Formula & Symmetry & Case & Functional & Remark & net spin moment [μB/atom] \\
\hline
Cs2MnCl5Br & I4mm & spins 120° spiral & PBEsol & - & 0.00 \\
CaTiH5 & Imma & - & PBEsol & - & 0.11 \\
NiPt$_{2}$Fe$_{3}$Mn$_{2}$ & Pmm2 & - & HSE06 & not the ground state; doubtful: it relaxed to a cell whose proportions differ from the given one's by over 8% & 2.48 \\
TaCr$_{3}$Ag$_{2}$S$_{8}$ & R$\bar{3}$m & parallel spins & sX-LDA & - & 0.64 \\